According to r2SCAN+rVV10 with HSE06 band edges, a CdBr₂/MoSe₂ heterobilayer (remark: this method failed a lab check: barrier for holes) has a valence-band offset (MoSe₂ minus CdBr₂) of 2.29 eV.